First-principles data

| Formula | Symmetry | Theory | Elastic constant C33 [GPa] | Elastic constant C44 [GPa] | Poisson's ratio (Hill average) | Longitudinal speed of sound in a polycrystal [km/s] | Transverse speed of sound in a polycrystal [km/s] | Elastic Debye temperature [K] |
|---|---|---|---|---|---|---|---|---|
| CaTiO2Te | P3m1 | DFT-PBE | 130.4 | 42.29 | 0.343 | 5.021 | 2.454 | 320.7 |